DFT results

| crystal | case | method | remark | initial-state In 1s core-level shift (CLS) from the mean In binding energy in the defect-free film [eV] | In 1s binding energy shift in the initial-state approximation, relative to the same atom without the defect [eV] |
|---|---|---|---|---|---|
| a-InGaZnO4 (low density, 5.24 g/cc) | In atom (bonded to 5 O; 3.53 Å from the defect) at an O vacancy holding one H (charge +1; as H on metal; the missing O was bonded to 1 In, 1 Ga and 1 Zn; nearest metals Zn at 1.8 Å, In at 2.0 Å, Ga at 2.8 Å, Zn at 3.0 Å and Zn at 3.3 Å) | DFT (r2SCAN) | not checked against measurements; a learned potential made the glass; the structure isn't a minimum in HSE06; without the cell's charged background, about 0.2 eV higher per unit of positive charge; with the core hole its sign may differ | -0.07 | -0.04 |